First-principles data

Formula; Case; Theory; Remark; Result
amorphous phosphosilicate with a 1:8 phosphorus-to-silicon atom ratio (represented by Si₃₂P₄O₇₄); one NH3 molecule, bottleneck in one glass model, ring made of 8 Si, 1 P and 9 O atoms, centred 1.62 Å from the nearest unperturbed host atom, closest guest–host contact N–Si at 1.88 Å; rev-vdW-DF2 on r²SCAN+rVV10 geometries; "not checked against measurements; the glass is a bond-switching model; a lower path may be missing"; "barrier to permeation (highest point of the easiest path through the glass, relative to the free gas) 0.44 eV; barrier to diffusion (highest point of the easiest path through the glass, relative to the lowest site) 1.09 eV"
amorphous Al2SiO5; one He atom, at one cell's bottleneck, in a ring of 3 Al, 2 Si and 5 O atoms, centred 1.78 Å from the nearest atom of the undisturbed glass, closest contact He to O 2.06 Å; PBE0-D3(BJ) on r²SCAN+rVV10 geometries; "not checked against measurements; a learned potential made the glass"; barrier to permeation (highest point of the easiest path through the glass, relative to the free gas) 1.05 eV
densified a-SiO₂; one HCl molecule, at one supercell's bottleneck, ringed by 7 Si and 7 O atoms and centred 1.89 Å from the nearest atom of the empty host, with a closest H–O contact of 1.53 Å; rev-vdW-DF2 on r²SCAN+rVV10 geometries; "not checked against measurements; the glass is a bond-switching model; for the intact gas, which may also react with the glass"; "barrier to permeation (highest point of the easiest path through the glass, relative to the free gas) 2.48 eV; barrier to diffusion (highest point of the easiest path through the glass, relative to the lowest site) 2.40 eV"
amorphous hydrogenated carbon (a-C:H) containing 36 at.% hydrogen (C₉₆H₅₄ model); one He atom, at the bottleneck of one simulation cell, centered 1.68 Å from the nearest atom of the unperturbed glass, shortest guest–host contact He···H 1.77 Å; PBE0-D3(BJ) on r²SCAN+rVV10 geometries; "not checked against measurements; the glass is a bond-switching model"; "barrier to permeation (highest point of the easiest path through the glass, relative to the free gas) 0.41 eV; barrier to diffusion (highest point of the easiest path through the glass, relative to the lowest site) 0.43 eV"
amorphous organosilica (SiCOH) with a quarter of its siloxane linkages replaced by Si-CH₂-Si (represented by Si₃₂C₁₆O₄₈H₃₂); one Ar atom, at the limiting constriction of one cell, ringed by 8 Si, 2 C and 6 O atoms, centre 1.72 Å from the nearest atom of the unperturbed matrix, nearest contact Ar–H at 2.66 Å; rev-vdW-DF2 on r²SCAN+rVV10 geometries; "not checked against measurements; the glass is a bond-switching model"; "barrier to permeation (highest point of the easiest path through the glass, relative to the free gas) 0.81 eV; barrier to diffusion (highest point of the easiest path through the glass, relative to the lowest site) 1.02 eV"
amorphous Ta2O5; one Ar atom, at one cell's bottleneck, centred 1.24 Å from the nearest atom of the undisturbed glass, closest contact Ar to O 2.64 Å; r²SCAN on r²SCAN+rVV10 geometries; "not checked against measurements; a learned potential made the glass; bonds of the glass change; one of the path's saddles is unconfirmed, so the barrier may be too low"; "barrier to permeation (highest point of the easiest path through the glass, relative to the free gas) 4.14 eV; barrier to diffusion (highest point of the easiest path through the glass, relative to the lowest site) 3.16 eV"
methylated silica glass (SiCOH) with equal numbers of methyl groups and Si atoms (simulation cell Si₂₂C₂₂O₃₃H₆₆); one triplet O2 molecule; PBE0-D3(BJ) on r²SCAN+rVV10 geometries; "not checked against measurements; the glass is a bond-switching model; the search can miss sites where the gas takes an electron or reacts; in some cells a lower path may be missing, or what the saddle joins is unconfirmed, or the barrier is only a lower bound for its path, or the top is approximate, as no saddle converged, or the gas only turns or shifts at the saddle, or one of the path's saddles is unconfirmed, so the barrier may be too low"; "barrier to permeation (highest point of the easiest path through the glass, relative to the free gas, median over 5 cells) 0.17 eV; barrier to diffusion (highest point of the easiest path through the glass, relative to the lowest site, median over 5 cells) 0.32 eV"
carbon-doped oxide (SiCOH) with two CH3 for every three Si (amorphous Si₂₇C₁₈O₄₅H₅₄ model); one H2 molecule, diffusion bottleneck in a single cell, its center 2.01 Å from the closest atom of the guest-free glass, closest contact d(H···H) = 2.38 Å; rev-vdW-DF2 on r²SCAN+rVV10 geometries; "not checked against measurements; the glass is a bond-switching model; the top is approximate, as no saddle converged"; "barrier to permeation (highest point of the easiest path through the glass, relative to the free gas) 0.05 eV; barrier to diffusion (highest point of the easiest path through the glass, relative to the lowest site) 0.16 eV"